DFT results

We ran ωB97M-V/SMD//B3LYP-D4 on the aqueous cleavage of the Si-C bond of Si(OH)2F-CH3 (a cluster model of a low-k organosilicate) by two HF (3 further explicit waters, etchant at 1 mol/L, its parts already together, associative path) (remark: this method missed its lab check; the change with temperature is unreliable; B3LYP-D4 and ωB97M-V disagree, so the saddle may be misplaced) and found that its Gibbs energy barrier at 80 °C (largest rise from the reactants or any minimum reached first) is 148.3 kJ/mol and its log10 of the Eyring rate per bond in s⁻¹ (80 °C, 1 mol/L of preassociated etchant) is -9.1.

We ran ωB97M-V/SMD//B3LYP-D4 on aqueous HO<sub>2</sub>⁻ attack breaking the Si-O bond of Si(CH<sub>3</sub>)<sub>2</sub>(OH)-OSi(OH)<sub>3</sub>, a low-k organosilicate cluster model, with no O-O cleavage in HO<sub>2</sub>⁻ (3 additional explicit water molecules, 1 M etchant, associative mechanism) (remark: this method missed its lab check; the change with temperature is unreliable) and found that its Gibbs energy barrier at 80 °C (largest rise from the reactants or any minimum reached first) is 61.3 kJ/mol and its log10 of the Eyring rate per bond in s⁻¹ (80 °C, 1 mol/L of etchant) is 3.8.

When HF-induced splitting of Si(OH)<sub>3</sub>-OSi(OH)<sub>3</sub> (SiO<sub>2</sub> model cluster) at its Si–O bond under aqueous conditions (without additional explicit water molecules, etchant 1 mol L⁻¹, associative route) is calculated with ωB97M-V/SMD//B3LYP-D4 (remark: this method missed its lab check; the change with temperature is unreliable), the Gibbs energy barrier at 80 °C (largest rise from the reactants or any minimum reached first) is 100.8 kJ/mol and the log10 of the Eyring rate per bond in s⁻¹ (80 °C, 1 mol/L of etchant) is -2.0.

We ran ωB97M-V/SMD//B3LYP-D4 on the aqueous cleavage of the Si-O bond of the silicon oxynitride cluster model Si(NH<sub>2</sub>)<sub>2</sub>(OH)-OSiH<sub>3</sub> by OH⁻ with N(CH<sub>3</sub>)<sub>4</sub>⁺ (associative mechanism, 3 additional explicit waters, preformed etchant complex at 1 mol/L) (remark: this method missed its lab check; the change with temperature is unreliable) and found that its Gibbs energy barrier at 80 °C (largest rise from the reactants or any minimum reached first) is 56.0 kJ/mol and its log10 of the Eyring rate per bond in s⁻¹ (80 °C, 1 mol/L of preassociated etchant) is 4.6.

We ran ωB97M-V/SMD//B3LYP-D4 on the aqueous cleavage of the Si-Ge bond of Si(OH)-Ge at a corner of a ten-atom cage cut from silicon and capped with H, as on a (111) face, with Si elsewhere (a cluster model of SiGe) by HF (3 additional explicit water molecules, 1 M etchant, associative mechanism) (remark: this method missed its lab check; the change with temperature is unreliable; rough, as its top isn't a saddle; ωB97M-V's barriers for Ge and SiGe are far above those from measured etch rates) and found that its Gibbs energy barrier at 80 °C (largest rise from the reactants or any minimum reached first) is 73.9 kJ/mol and its log10 of the Eyring rate per bond in s⁻¹ (80 °C, 1 mol/L of etchant) is 1.9.

When acid hydrolysis of the W–O bond in the WO<sub>3</sub> cluster model WO<sub>2</sub>(OH)-OWO<sub>2</sub>OH by aqueous H<sub>3</sub>O⁺ (extra explicit H2O: 6, etchant: 1 mol/L, reaction type: hydrolysis) is calculated with ωB97M-V/SMD//B3LYP-D4 (remark: this method missed its lab check; the change with temperature is unreliable; the metal has fewer neighbors than in many solids, so may react far more easily than its film; the metal may hold too few waters; ωB97M-V's barriers on metals are below measured ones; forms with a further bridge, which can be much lower, were left out), the Gibbs energy barrier at 80 °C (largest rise from the reactants or any minimum reached first) is 49.3 kJ/mol, the log10 of the Eyring rate per bond in s⁻¹ (80 °C, 1 mol/L of etchant) is 5.6, the Gibbs energy barrier at 160 °C (largest rise from the reactants or any minimum reached first) is 49.9 kJ/mol and the log10 of the Eyring rate per bond in s⁻¹ (160 °C, 1 mol/L of etchant) is 6.9.

We ran ωB97M-V/SMD//B3LYP-D4 on the aqueous oxidation of the Si-Si bond of SiF-Si at a corner of a ten-atom cage cut from silicon and capped with H, as on a (111) face (a cluster model of silicon) by H2O2 with NH3 (3 further explicit waters, etchant at 1 mol/L, its parts already together, multistep oxidation) (remark: this method missed its lab check; the change with temperature is unreliable) and found that its Gibbs energy barrier at 80 °C (largest rise from the reactants or any minimum reached first) is 51.2 kJ/mol and its log10 of the Eyring rate per bond in s⁻¹ (80 °C, 1 mol/L of preassociated etchant) is 5.3.

We ran ωB97M-V/SMD//B3LYP-D4 on the oxidation by aqueous H<sub>2</sub>SO<sub>5</sub> of the Si-Si bond at a (100)-like Si(OH)<sub>2</sub>-Si edge site of the H-terminated Si10 cage model of silicon (3 extra waters included explicitly, relative to the preassociated etchant at 1 M, multistep oxidation path) (remark: this method missed its lab check; the change with temperature is unreliable) and found that its Gibbs energy barrier at 80 °C (largest rise from the reactants or any minimum reached first) is 92.3 kJ/mol, its log10 of the Eyring rate per bond in s⁻¹ (80 °C, 1 mol/L of preassociated etchant) is -0.8, its Gibbs energy barrier at 130 °C (largest rise from the reactants or any minimum reached first) is 103.4 kJ/mol and its log10 of the Eyring rate per bond in s⁻¹ (130 °C, 1 mol/L of preassociated etchant) is -0.5.

When Si-N bond breaking by H2O (H<sub>3</sub>PO<sub>4</sub>-assisted, aqueous, Si3N4 cluster model Si(OH)<sub>3</sub>-NHSiF<sub>3</sub>) (3 additional explicit water molecules, 1 M etchant, associative mechanism) is calculated with ωB97M-V/SMD//B3LYP-D4 (remark: this method missed its lab check; the change with temperature is unreliable; ωB97M-V's Si-N barriers are far below those from measured etch rates), the Gibbs energy barrier at 80 °C (largest rise from the reactants or any minimum reached first) is 88.4 kJ/mol, the log10 of the Eyring rate per bond in s⁻¹ (80 °C, 1 mol/L of etchant) is -0.2, the Gibbs energy barrier at 160 °C (largest rise from the reactants or any minimum reached first) is 106.5 kJ/mol and the log10 of the Eyring rate per bond in s⁻¹ (160 °C, 1 mol/L of etchant) is 0.1.

We ran ωB97M-V/SMD//B3LYP-D4 on the aqueous cleavage of the Si-Cl bond of Si(SiH3)3-Cl (a cluster model of silicon after a halogen's etch) by OH⁻ (2 further explicit waters, etchant at 1 mol/L, direct path with no adduct) (remark: this method missed its lab check; the change with temperature is unreliable; rough, as its top isn't a saddle) and found that its Gibbs energy barrier at 80 °C (largest rise from the reactants or any minimum reached first) is 41.9 kJ/mol and its log10 of the Eyring rate per bond in s⁻¹ (80 °C, 1 mol/L of etchant) is 6.7.

We ran ωB97M-V/SMD//B3LYP-D4 on aqueous HF<sub>2</sub>⁻ scission of the corner Si-C bond of SiH-CH<sub>2</sub> in the Si<sub>4</sub>(CH<sub>2</sub>)<sub>6</sub> cage cluster (other corners H-terminated), modelling SiC (with 3 extra water molecules treated explicitly, 1 mol L⁻¹ etchant, direct pathway involving no adduct) (remark: this method missed its lab check; the change with temperature is unreliable) and found that its Gibbs energy barrier at 80 °C (largest rise from the reactants or any minimum reached first) is 170.5 kJ/mol and its log10 of the Eyring rate per bond in s⁻¹ (80 °C, 1 mol/L of etchant) is -12.4.

We ran ωB97M-V/SMD//B3LYP-D4 on the aqueous oxidation of the Si-Ge bond of Si(GeH3)2(OH)-GeH3 (a cluster model of SiGe) by H2O2 with F⁻ (3 further explicit waters, etchant at 1 mol/L, its parts already together, multistep oxidation) (remark: this method missed its lab check; the change with temperature is unreliable; ωB97M-V's barriers for Ge and SiGe are far above those from measured etch rates) and found that its Gibbs energy barrier at 80 °C (largest rise from the reactants or any minimum reached first) is 89.4 kJ/mol and its log10 of the Eyring rate per bond in s⁻¹ (80 °C, 1 mol/L of preassociated etchant) is -0.4.

We ran ωB97M-V/SMD//B3LYP-D4 on the aqueous cleavage of the Ti-N bond of Ti(OH)3-NHTi(OH)3 (a cluster model of the oxidised surface of a nitride of Ti) by H2O2 (keeping its O-O bond) (3 further explicit waters, etchant at 1 mol/L, a path on which the metal first binds the new group) (remark: this method missed its lab check; the change with temperature is unreliable; the metal has fewer neighbors than in many solids, so may react far more easily than its film; the metal may hold too few waters; ωB97M-V's barriers on metals are below measured ones; forms with a further bridge, which can be much lower, were left out) and found that its Gibbs energy barrier at 80 °C (largest rise from the reactants or any minimum reached first) is 31.3 kJ/mol and its log10 of the Eyring rate per bond in s⁻¹ (80 °C, 1 mol/L of etchant) is 8.2.

When the reaction SiF<sub>3</sub>-SiH<sub>2</sub>OH + F⁻ (Si-Si cleavage, aqueous, Si cluster model) (3 additional explicit water molecules, 1 M etchant, associative mechanism) is calculated with ωB97M-V/SMD//B3LYP-D4 (remark: this method missed its lab check; the change with temperature is unreliable), the Gibbs energy barrier at 80 °C (largest rise from the reactants or any minimum reached first) is 81.4 kJ/mol and the log10 of the Eyring rate per bond in s⁻¹ (80 °C, 1 mol/L of etchant) is 0.8.

When the nucleophilic cleavage by F⁻ of the Si–N bond in the Si(NH<sub>2</sub>)<sub>3</sub>-NH<sub>2</sub> cluster model of Si3N4 in aqueous media (1 extra explicit H2O, 1 M etchant, associative mechanism) is calculated with ωB97M-V/SMD//B3LYP-D4 (remark: this method missed its lab check; the change with temperature is unreliable; with so few waters the barrier may be far off; ωB97M-V's Si-N barriers are far below those from measured etch rates), the Gibbs energy barrier at 80 °C (largest rise from the reactants or any minimum reached first) is 61.3 kJ/mol and the log10 of the Eyring rate per bond in s⁻¹ (80 °C, 1 mol/L of etchant) is 3.8.

When Si-O scission by H<sub>3</sub>PO<sub>4</sub>(aq) in SiF<sub>3</sub>-OTi(OH)<sub>3</sub> (Ti silicate cluster) (3 additional explicit water molecules, 1 M etchant, associative mechanism) is calculated with ωB97M-V/SMD//B3LYP-D4 (remark: this method missed its lab check; the change with temperature is unreliable; the vibrations don't confirm a saddle; the metal has fewer neighbors than in many solids, so may react far more easily than its film; the metal may hold too few waters; forms with a further bridge, which can be much lower, were left out), the Gibbs energy barrier at 80 °C (largest rise from the reactants or any minimum reached first) is 47.2 kJ/mol, the log10 of the Eyring rate per bond in s⁻¹ (80 °C, 1 mol/L of etchant) is 5.9, the Gibbs energy barrier at 160 °C (largest rise from the reactants or any minimum reached first) is 63.8 kJ/mol and the log10 of the Eyring rate per bond in s⁻¹ (160 °C, 1 mol/L of etchant) is 5.3.

We ran ωB97M-V/SMD//B3LYP-D4 on Ta–N bond scission by HF(aq) in the TaO(OH)<sub>2</sub>-NHTaO(OH)<sub>2</sub> cluster model of an oxidized Ta nitride surface (3 additional explicit waters, etchant concentration 1 mol/L, via initial coordination of the entering group to the metal) (remark: this method missed its lab check; the change with temperature is unreliable; the metal has fewer neighbors than in many solids, so may react far more easily than its film; the metal may hold too few waters; ωB97M-V's barriers on metals are below measured ones; forms with a further bridge, which can be much lower, were left out) and found that its Gibbs energy barrier at 80 °C (largest rise from the reactants or any minimum reached first) is 51.9 kJ/mol and its log10 of the Eyring rate per bond in s⁻¹ (80 °C, 1 mol/L of etchant) is 5.2.

When the aqueous cleavage of the Si-B bond of SiF3-BH3⁻ (a cluster model of boron-doped silicon) by HF (3 additional explicit water molecules, 1 M etchant, associative mechanism) is calculated with ωB97M-V/SMD//B3LYP-D4 (remark: this method missed its lab check; the change with temperature is unreliable), the Gibbs energy barrier at 80 °C (largest rise from the reactants or any minimum reached first) is 129.4 kJ/mol and the log10 of the Eyring rate per bond in s⁻¹ (80 °C, 1 mol/L of etchant) is -6.3.

We ran ωB97M-V/SMD//B3LYP-D4 on wet cleavage of the Si-O bond of Si(CH<sub>2</sub>OH)(OH)<sub>2</sub>-OSiH<sub>3</sub> by water, no added acid or base (cluster model of a low-k film or silane monolayer) (3 additional explicit water molecules, pure water, associative mechanism) (remark: this method missed its lab check; the change with temperature is unreliable) and found that its Gibbs energy barrier at 80 °C (largest rise from the reactants or any minimum reached first) is 92.6 kJ/mol, its log10 of the Eyring rate per bond in s⁻¹ (80 °C, in pure water) is -0.8, its Gibbs energy barrier at 160 °C (largest rise from the reactants or any minimum reached first) is 109.4 kJ/mol and its log10 of the Eyring rate per bond in s⁻¹ (160 °C, in pure water) is -0.2.

We ran ωB97M-V/SMD//B3LYP-D4 on H<sub>3</sub>PO<sub>4</sub>-induced splitting of GeCl(OH)<sub>2</sub>-OGeH<sub>3</sub> (GeO<sub>2</sub> model cluster) at its Ge–O bond under aqueous conditions (3 additional explicit water molecules, 1 M etchant, associative mechanism) (remark: this method missed its lab check; the change with temperature is unreliable) and found that its Gibbs energy barrier at 80 °C (largest rise from the reactants or any minimum reached first) is 41.1 kJ/mol, its log10 of the Eyring rate per bond in s⁻¹ (80 °C, 1 mol/L of etchant) is 6.8, its Gibbs energy barrier at 160 °C (largest rise from the reactants or any minimum reached first) is 58.7 kJ/mol and its log10 of the Eyring rate per bond in s⁻¹ (160 °C, 1 mol/L of etchant) is 5.9.

When the aqueous reaction in which the HO<sub>2</sub>⁻ anion oxidizes the silicon–tin bond of the SiGeSn model cluster SiH<sub>3</sub>-SnH<sub>3</sub> (3 more waters included explicitly, 1 mol dm⁻³ etchant, oxidation proceeds stepwise) is calculated with ωB97M-V/SMD//B3LYP-D4 (remark: this method missed its lab check; the change with temperature is unreliable), the Gibbs energy barrier at 80 °C (largest rise from the reactants or any minimum reached first) is 39.9 kJ/mol and the log10 of the Eyring rate per bond in s⁻¹ (80 °C, 1 mol/L of etchant) is 7.0.

We ran ωB97M-V/SMD//B3LYP-D4 on Ta–N bond cleavage in TaO(OH)<sub>2</sub>-NHTaO(OH)<sub>2</sub> (a cluster model of an oxidized tantalum nitride surface) by HF<sub>2</sub>⁻ in aqueous solution (3 additional explicit waters, etchant concentration 1 mol/L, via initial coordination of the entering group to the metal) (remark: this method missed its lab check; the change with temperature is unreliable; the metal has fewer neighbors than in many solids, so may react far more easily than its film; the metal may hold too few waters; ωB97M-V's barriers on metals are below measured ones; forms with a further bridge, which can be much lower, were left out) and found that its Gibbs energy barrier at 80 °C (largest rise from the reactants or any minimum reached first) is 46.0 kJ/mol and its log10 of the Eyring rate per bond in s⁻¹ (80 °C, 1 mol/L of etchant) is 6.1.

When H<sub>3</sub>O⁺-assisted cleavage of the Al–N bond by HF in water for the AlF<sub>2</sub>(H<sub>2</sub>O)-NHAl(OH)<sub>2</sub>(H<sub>2</sub>O) cluster model of AlN (extra explicit H2O: 3, etchant: 1 mol/L, preassociated, pathway: metal binds incoming ligand first) is calculated with ωB97M-V/SMD//B3LYP-D4 (remark: this method missed its lab check; the change with temperature is unreliable; the metal has fewer neighbors than in many solids, so may react far more easily than its film; the metal may hold too few waters; ωB97M-V's barriers on metals are below measured ones; forms with a further bridge, which can be much lower, were left out), the Gibbs energy barrier at 80 °C (largest rise from the reactants or any minimum reached first) is 47.0 kJ/mol and the log10 of the Eyring rate per bond in s⁻¹ (80 °C, 1 mol/L of preassociated etchant) is 5.9.

When the aqueous cleavage of the Sn-O bond of Sn(OH)3-OSi(OH)3 (a cluster model of a silicate of Sn) by HF2⁻ (3 further explicit waters, etchant at 1 mol/L, a path on which the metal first binds the new group) is calculated with ωB97M-V/SMD//B3LYP-D4 (remark: this method missed its lab check; the change with temperature is unreliable; the metal has fewer neighbors than in many solids, so may react far more easily than its film; the metal may hold too few waters; ωB97M-V's barriers on metals are below measured ones; forms with a further bridge, which can be much lower, were left out), the Gibbs energy barrier at 80 °C (largest rise from the reactants or any minimum reached first) is 45.4 kJ/mol and the log10 of the Eyring rate per bond in s⁻¹ (80 °C, 1 mol/L of etchant) is 6.2.